DFT results

| Crystal | System | Functional | Remark | E<sub>t</sub> − E<sub>v</sub> (+2/+1), Si<sub>0.25</sub>Ge<sub>0.75</sub> [eV] | E<sub>t</sub> − E<sub>v</sub> (+2/0), Si<sub>0.25</sub>Ge<sub>0.75</sub> [eV] | E<sub>t</sub> − E<sub>v</sub> (+1/0), Si<sub>0.25</sub>Ge<sub>0.75</sub> [eV] |
|---|---|---|---|---|---|---|
| an O vacancy near the interface of SiO2 on relaxed Si0.25Ge0.75(001) | 2.9 Å into the amorphous SiO2 from interface 2, at a site bonded to 2 Si | HISS | one site in one model; one charge is only metastable; the same calculation in HSE06 missed its lab check | -0.21 | -1.64 | -3.08 |